Calculated properties

* monoclinic Sr16PdSn7O32 (P2/m): r2SCANh formation energy per atom -2.56 eV per atom